With r²SCAN+rVV10, we obtain for a C atom (in C7H11Ru; bonded to 3 C and Ru; one of 2 alike) of the adsorbed product of the step O-H* + Ru(EtCp)(dmpd) → O-Ru(dmpd)* + EtCpH (dmpd = 2,4-dimethylpentadienyl) on α-cristobalite SiO2(101) surface with 4.9 single silanol groups per nm² (adsorbate coverage of 0.61 per nm²) (remark: the product may have lower forms) a shortest bond length C-C of 1.42 Å, a longest bond length C-C of 1.50 Å, a bond length C-Ru of 2.15 Å and a height above the adsorbate-free surface's top heavy atom of 2.5 Å. With r²SCAN+rVV10, we obtain for a C atom (bonded to 3 C, and to Ru of the surface) of intact adsorbed benzaldehyde on bare Ru(0001) (coverage 0.99 per nm²) a shortest bond length C-C of 1.45 Å, a longest bond length C-C of 1.46 Å, a bond length C-Ru (to the surface) of 2.51 Å and a height above the adsorbate-free surface's top heavy atom of 2.1 Å. With r²SCAN+rVV10, we obtain for a C atom (bonded to 2 C and S, and to Mo of the surface) of intact adsorbed PhSH on pristine Mo(110) (adsorbate coverage of 0.89 per nm²) (remark: at best metastable, as a reacted form is lower) a shortest bond length C-C of 1.44 Å, a longest bond length C-C of 1.46 Å, a bond length C-S of 1.78 Å, a bond length C-Mo (to the surface) of 2.19 Å and a height above the adsorbate-free surface's top heavy atom of 2.2 Å.